Calculated properties

formula  symmetry  system  theory  remark  log₁₀ solubility of S (S/host atomic ratio) at 100 °C  log₁₀ solubility of S (S/host atomic ratio) at 400 °C  log₁₀ solubility of S (S/host atomic ratio) at 800 °C
hexagonal vanadium disilicide  P6_222, No. 180  sulfur interstitial (S_i), under 1 bar each of H2S and H2, if no compound forms  RPBE on rescaled r²SCAN geometries  not checked against measurements  -78.6  -45.0  -29.3
tetragonal Ru2Al3  I4/mmm, No. 139  sulfur interstitial (S_i), under 1 bar of S2, if no compound forms  r²SCAN+rVV10 on rescaled r²SCAN geometries  not checked against measurements  -26.6  -17.3  -12.9